r2SCAN gives TeSe<sub>3</sub> (R-3c, No. 167) a volume of 25.1 Å³ per atom.
DD-r2SCANH predicts that Li<sub>2</sub>TeO<sub>3</sub> (P321, No. 150) has a computed smallest direct gap of 5.734 eV.
HSE06 predicts that Mg2BeS3 (Cc) (+4.5% shear strain between [010] and [001]) has a computed band gap of 4.31 eV.
HSE06 gives ordered Cd<sub>0.25</sub>Hg<sub>0.25</sub>Zn<sub>0.5</sub>Te (Cm, No. 8) (+2% strain along the [100] axis, no transverse cell relaxation) (remark: without LO-TO splitting) a highest zone-center phonon frequency of 166 cm⁻¹.